According to r²SCAN, a neutral N interstitial in Ti5GeSi2 in Fmmm (32-atom cell, from the pure elements) has an E_form of -1.27 eV.

At the GGA-PBEsol level, the neutral H interstitial in cubic Mg4SrBa in No. 216 (24-site supercell, all Δμ = 0 relative to the elemental phases) shows an E_form of -0.38 eV.

At the TM level, a neutral missing Cr atom in cubic CrNaCs2F6 in No. 225 (40-site supercell, all Δμ = 0 relative to the elemental phases) (remark: doubtful: it includes the strain energy of another functional's geometry) shows an E_form of 11.08 eV.

At the MACE-MPA-0 (machine-learned potential) level, a neutral C interstitial in Zr8CO3 in C2/m (36-atom cell, from the pure elements) shows an E_form of -1.13 eV.

According to GGA-PBEsol, the neutral Al self-interstitial in monoclinic Al5Ag3 in No. 10 (32-atom cell, Ag-rich growth conditions) (remark: doubtful) has an E_form of 2.59 eV.

At the vdW-DF2 level, a neutral As interstitial in In2NAs in P1 (24-atom cell, from the pure elements) (remark: doubtful: it includes the strain energy of another functional's geometry) shows an E_form of 3.50 eV.

At the r²SCAN level, a neutral N interstitial in Mg6Pd5Sn in C2/m (24-atom cell, from the pure elements) shows an E_form of 0.74 eV.

According to r²SCAN, a neutral Pd-on-Pt antisite defect in rhombohedral PdPtGe4 in No. 166 (24-site supercell, all Δμ = 0 relative to the elemental phases) has an E_form of 0.44 eV.

At the GGA-PBEsol level, a neutral missing La atom (next to 3 Sb and 3 Te) in triclinic BiLa6Sb3Te2 in No. 2 (36-site supercell, all Δμ = 0 relative to the elemental phases) shows an E_form of 3.31 eV.

According to GGA-PBEsol, the neutral Kr interstitial in trigonal TlCdCsCl6 in No. 149 (27-site supercell, all Δμ = 0 relative to the elemental phases) has an E_form of 0.42 eV.

According to SevenNet-0+D3(BJ) (machine-learned potential), a neutral missing Li atom in monoclinic MgLiCl2Br in No. 11 (30-site supercell, all Δμ = 0 relative to the elemental phases) has an E_form of 3.39 eV.

At the LDA level, a neutral missing Hg atom in a sheet of HgI2 (24-atom cell, Hg-rich growth conditions) (remark: doubtful: it includes the strain energy of another functional's geometry) shows an E_form of 1.53 eV.

At the PET-MAD-S 1.6 (machine-learned potential) level, a neutral missing Sc atom (7-fold site) in orthorhombic Sc2SiS in No. 63 (32-site supercell, all Δμ = 0 relative to the elemental phases) shows an E_form of 2.85 eV.

At the r²SCAN level, a neutral missing Bi atom in tetragonal Bi4Y5S in No. 87 (30-site supercell, all Δμ = 0 relative to the elemental phases) shows an E_form of 3.27 eV.

At the vdW-DF-cx level, a neutral Bi-on-Te antisite defect (6-fold site) in monoclinic BiTeO4 in No. 9 (24-site supercell, all Δμ = 0 relative to the elemental phases) (remark: doubtful: it includes the strain energy of another functional's geometry) shows an E_form of 2.30 eV.

According to HSE06, a neutral missing Hf atom in orthorhombic Zr2HfN in No. 36 (32-site supercell, all Δμ = 0 relative to the elemental phases) (remark: doubtful: it includes the strain energy of another functional's geometry) has an E_form of 4.31 eV.

According to HSE06, a neutral missing B atom in trigonal NbTa2B6 in No. 162 (27-site supercell, all Δμ = 0 relative to the elemental phases) (remark: doubtful: it includes the strain energy of another functional's geometry) has an E_form of -0.22 eV.

According to r²SCAN, a neutral Al-on-Zn antisite defect in rhombohedral AlZn2Ba in No. 166 (32-site supercell, all Δμ = 0 relative to the elemental phases) has an E_form of 0.11 eV.

At the PET-MAD-S 1.6 (machine-learned potential) level, a neutral S interstitial in Cd7HgS7Se in R3m (48-atom cell, from the pure elements) shows an E_form of 1.30 eV.

At the GGA-PBEsol level, a neutral Ga interstitial in SrAg3Ga in I4mm (25-atom cell, from the pure elements) shows an E_form of 0.37 eV.

At the HSE06 level, a neutral missing N atom (site 5 of 6) in orthorhombic Al5GaN6 in No. 38 (48-site supercell, all Δμ = 0 relative to the elemental phases) (remark: doubtful: it includes the strain energy of another functional's geometry) shows an E_form of 5.79 eV.

At the N12 level, a neutral missing Sb atom in orthorhombic AuK2Sb in No. 63 (32-site supercell, all Δμ = 0 relative to the elemental phases) (remark: doubtful: it includes the strain energy of another functional's geometry) shows an E_form of 2.46 eV.

At the HSE06 level, a neutral Ti-on-Zr antisite defect (site 1 of 2) in rhombohedral TiZr4C5 in No. 166 (30-site supercell, all Δμ = 0 relative to the elemental phases) (remark: doubtful: it includes the strain energy of another functional's geometry) shows an E_form of 0.55 eV.

According to HSE06, a neutral missing Co atom in tetragonal Al2CoHf in No. 123 (32-site supercell, all Δμ = 0 relative to the elemental phases) (remark: doubtful: it includes the strain energy of another functional's geometry) has an E_form of 1.23 eV.